| formula | space group | theory | electron mass (at 2° from a) [m_e] | electron mass (at 4° from the normal to the ac plane) [m_e] | electron mass (at 7° from the normal to the ab plane) [m_e] |
|---|---|---|---|---|---|
| C$_{20}$H$_{14}$F$_{4}$I$_{2}$N$_{4}$O$_{2}$ | #2 | r2SCAN+rVV10 | 1.7 | 3.6 | 17 |